Simulation summary

crystal; method; remark; result
amorphous Ta38Nb30Zr22Y10 oxide; r²SCAN+rVV10; a learned potential made the glass; mass density (ρ) 5.94 g/cm3
amorphous Si87B13 oxynitride with 31% N; r²SCAN+rVV10; a learned potential made the glass; "mass density (ρ) 2.414 g/cm3; Young modulus 101.295 GPa; cation coordination number (mean) 3.833; average bond length d_avg 1.640 Å; formation energy -2.222 eV per atom"
a-Hf–Si–Al–O–N (28.6 at.% Hf, 7.4 at.% Si, 2.7 at.% Al, 31.9 at.% O and 29.4 at.% N); r²SCAN+rVV10; a learned potential made the glass; mass density (ρ) 8.36 g/cm3
a-GeTeSe (atomic ratio Ge:Te:Se = 36:19:45); r²SCAN+rVV10; a learned potential made the glass; "mass density (ρ) 4.699 g/cm3; Young modulus 20.768 GPa; mean coordination 2.730; average bond length d_avg 2.471 Å; formation energy -0.121 eV per atom"